crystal	symmetry	system	lab value	theory	remark	result
In2GaTlSb4	#6	-	-	PBE	doubtful: it includes the strain energy of another functional's geometry	formation energy per atom -0.1 eV per atom
Li2MnO2	P-3m1	-	-	rigid-ion Morse (force field)	without LO-TO splitting	highest-frequency Γ mode without LO–TO splitting 630 cm⁻¹
SnGeO2	P4/nmm	+4.5% biaxial strain in the (001) plane	-	HSE06@PBE	-	calculated E_g^dir 2.506 eV
Ru2NiGe2Si	#156	-	-	PBEsol	-	V/N 13 Å3/atom
Fe3Ga3N4Cl4	Imm2	+0.8% biaxial strain in the (001) plane	-	PBEsol	-	lattice parameter a 6.447 angstrom; b-axis length 6.530 angstrom; unit-cell parameter c 9.645 angstrom; density 4.699 g cm⁻³; ⟨d_NN⟩ 2.041 angstrom; smallest first-neighbour distance of nitrogen 1.892 angstrom
zincblende aluminum nitride	-	-	band gap 5.34 eV (zincblende)	LDA	-	calculated bandgap 3.2 eV
LiScF4 (lithium scandium tetrafluoride)	#166	-	-	LAK	-	calculated bandgap 6.7 eV
Zr3GeO8	#47	-	-	LDA	doubtful	hole conductivity effective mass (directional harmonic mean) 0.943 m₀